Calculated properties

Formula  Space group  Method  Result
ZnNiMnO4  Imma, orthorhombic  r2SCAN+U  E_form -1.69 eV atom⁻¹
MgVO2  R-3m  r2SCAN+U  volumetric mass density 4.61 g/cc; signed distance to the hull of all other phases (positive above) -1 meV atom⁻¹